Calculated properties

Within AM05, FeNi (space group R-3m) is found to have a formation energy from the elements of 0.01 eV atom⁻¹.

Within DFT-LDA, Zr2TiSnS8 (space group P2/m) is found to have a lowest ω_opt(Γ) (< 0 if imaginary) of -89.76 cm^-1.

SnGeO4 (space group Cmmm) (+2.4% uniaxial strain along [010]) was studied in GGA-PBEsol, where its distance from germanium to the furthest atom in its first coordination sphere equals 1.950 Å and its mean strain normal to the load axis equals -0.191 %.

Within HSE06@PBE, Ge2SiN4 (space group Cc) (+3% biaxial (100) strain at constant perpendicular cell length) is found to have a calculated bandgap energy of 3.33 eV.